Simulation summary

| crystal | case | method | remark | result |
|---|---|---|---|---|
| reconstructed a-SiO2 surface with F | one impact of a neutral 50 eV Ar atom, 0° incidence (along the surface normal), flight line 0.81 Å from F at the top and 1.47 Å from Si 1.3 Å beneath the top, slab temperature 0 K, depth = distance below the highest host atom, negative if above | r²SCAN molecular dynamics | one trajectory, not a mean; a learned potential made the glass | instantaneous penetration depth of the projectile at 0.8 fs -3.11 Å; instantaneous penetration depth of the projectile at 5 fs -2.46 Å; instantaneous penetration depth of the projectile at 9.2 fs -1.82 Å; instantaneous penetration depth of the projectile at 13.6 fs -1.17 Å; instantaneous penetration depth of the projectile at 16.6 fs -0.80 Å; instantaneous penetration depth of the projectile at 18.9 fs -0.56 Å |
| initially bare TiN(100), after adding 8.4 O per nm² | one impact of a neutral 25 eV Ar atom, incidence: normal, impact parameters: 1.91 Å (O, 0.2 Å above origin) and 0.89 Å (N, 2.0 Å below origin), slab temperature: 0 K, depth origin: topmost host atom, positive downward | r²SCAN molecular dynamics | one trajectory, not a mean | instantaneous penetration depth of the projectile at 39.2 fs 0.87 Å; instantaneous penetration depth of the projectile at 129 fs 0.25 Å; instantaneous penetration depth of the projectile at 208.9 fs -1.03 Å; instantaneous penetration depth of the projectile at 258.9 fs -2.06 Å; instantaneous penetration depth of the projectile at 334.5 fs -3.73 Å |
| Br-passivated 2×1 Si(100) surface with each dimer atom capped by a single Br | one impact of a neutral 25 eV Cl atom, polar angle 0°, aim 0.1 Å from highest Si, trajectory clearing Br at 2.1 Å above the top by 0.77 Å and Si at the top by 0.10 Å, T_slab = 0 K, depth origin at the host's highest atom, positive downward | r²SCAN molecular dynamics | one trajectory, not a mean | instantaneous penetration depth of the projectile at 0.8 fs -5.86 Å; instantaneous penetration depth of the projectile at 6.1 fs -5.23 Å; instantaneous penetration depth of the projectile at 11.5 fs -4.60 Å; instantaneous penetration depth of the projectile at 16.9 fs -3.97 Å; instantaneous penetration depth of the projectile at 22.9 fs -3.36 Å; instantaneous penetration depth of the projectile at 25.2 fs -3.20 Å |
| clean (100)-oriented tungsten surface | one impact of a neutral 25 eV He atom, incidence along the surface normal, impact parameters of 1.21 Å and 1.58 Å with respect to two first-layer W atoms, surface temperature 0 K, depth counted downward from the top host atom | r²SCAN molecular dynamics | the slab is thin for this impact; one trajectory, not a mean | instantaneous penetration depth of the projectile at 0.4 fs -3.27 Å; instantaneous penetration depth of the projectile at 2.3 fs -2.62 Å; instantaneous penetration depth of the projectile at 4.1 fs -1.97 Å; instantaneous penetration depth of the projectile at 6 fs -1.32 Å; instantaneous penetration depth of the projectile at 8 fs -0.68 Å; instantaneous penetration depth of the projectile at 10.3 fs -0.05 Å |